compound & space group & system & theory & remark & calculated band gap [eV] \\
\hline
SnWO5 & C2 & +3% uniaxial strain along [010], other dimensions held & hybrid DFT (HSE06) & - & 3.89 \\
AlB2N3 & Cm & at 4.5 GPa & HSE06@PBE & - & 3.72 \\
Mg$_2$Sc$_3$MnS$_8$ & R-3m & at a pressure of 3 GPa & DFT (PBEsol) & - & 0.00 \\
AgC6F5 & Cmcm & +3.38% shear strain between [001] and [100] & r2SCAN-L & - & 3.09 \\
Ca5MgTe5S & Cm & - & r2SCANh & - & 2.52 \\
TaTiCo2 & P21/m & - & DFT (r2SCAN) & - & 0.00 \\
Hf4TeSe3 & C2 & - & hybrid DFT (HSE06) & - & 0.00 \\
WMnSr$_{2}$O$_{6}$ & P2$_{1}$/c, No. 14 & - & PBEsol+DMFT & not the ground state & 2.17 \\